According to HSE06, a two-dimensional structure of NbSe2Cl2 (in-plane uniaxial ε = +2%, ⊥ shortest lattice translation) has an E_vac − E_VBM of 5.89 eV.